DFT-r2SCAN gives tetragonal Y$_{2}$Sr$_{3}$P$_{4}$ (I4/mmm, tetragonal) a magnetic moment of 0.0 μB per atom.
DFT-r2SCAN gives Ru2MnSn (Fm-3m) a magnetic moment of 0.0 μB per atom.
DFT-HSE06 gives trigonal Sc$_{4}$Ba$_{3}$O$_{9}$ (P$\bar{3}$1c, trigonal) a magnetic moment of 0.0 μB per atom.
DFT-r2SCAN predicts that orthorhombic FeReWB$_{6}$ (Pnma, orthorhombic) (remark: the magnetic order is undecided) has a magnetic moment of 0.0 μB per atom.
DFT-r2SCAN gives monoclinic MoMg$_{3}$N$_{4}$ (C2, monoclinic) a magnetic moment of 0.0 μB per atom.
DFT-r2SCAN gives triclinic TaBi$_{3}$O$_{8}$ (P$\bar{1}$, triclinic) a magnetic moment of 0.0 μB per atom.
DFT-r2SCAN predicts that cubic ZnCu$_{3}$O$_{4}$ (P$\bar{4}$3n, cubic) has a magnetic moment of 0.0 μB per atom.
DFT-r2SCAN gives hexagonal Fe$_{3}$Cr$_{3}$Ge$_{2}$B (P$\bar{6}$2m, hexagonal) a magnetic moment of 0.0 μB per atom.
r2SCAN+rVV10 predicts that monoclinic Si$_{2}$Sb$_{2}$Te (P2$_{1}$/c, monoclinic) has a magnetic moment of 0.0 μB per atom.
r2SCAN+U+rVV10 predicts that triclinic CuFeO$_{2}$HF$_{2}$ (P1, triclinic) has a magnetic moment of 0.0 μB per atom.
rev-vdW-DF2 gives LaSbS (P4/nmm) a magnetic moment of 0.0 μB per atom.
DFT-r2SCAN predicts that tetragonal VRhInO$_{6}$ (P4$_{2}$nm, tetragonal) has a magnetic moment of 0.1 μB per atom.
r2SCAN+U gives monoclinic NbTiO$_{4}$ (C2/m, monoclinic) a magnetic moment of 0.0 μB per atom.
DFT-r2SCAN gives cubic Ga$_{2}$FeLi (Fm$\bar{3}$m, cubic) a magnetic moment of 0.0 μB per atom.
r2SCAN+rVV10 predicts that InAlNbSe5 (P63mc) (remark: the magnetic order is undecided) has a magnetic moment of 0.1 μB per atom.
DFT-r2SCAN predicts that orthorhombic Mo$_{2}$Nb$_{2}$SrK$_{3}$O$_{12}$ (Fdd2, orthorhombic) has a magnetic moment of 0.0 μB per atom.